We ran PET-OMAD-S (machine-learned potential) on InGa₃As₂Sb₂ [Pmm2] and found that its atomic volume is 27 A^3/atom.

When HfCd₂O₄ [C2/m] is calculated with MS-PBEl, the atomic volume is 14 A^3/atom.